Computed values

At the ωB97M-V//r2SCAN+rVV10 level, the reaction Si(nPr)Cl3 → Si(nPr)Cl2* + Cl* (Si(nPr)Cl3 = trichloro(propyl)silane) on a-Al2O3 (7.2 OH/nm²) (1.11 nm² cell) (remark: not checked against measurements; one patch of a glass that a learned potential made; the slab has a lower form) shows a final-state energy with products adsorbed, relative to reactants at infinite separation of -0.52 eV. According to optB88-vdW//rev-vdW-DF2, the reaction NH3* + O* → NH2* + OH* on Co(0001) (remark: not checked against measurements) has a reaction energy at infinite separation of the adsorbed species of 0.25 eV.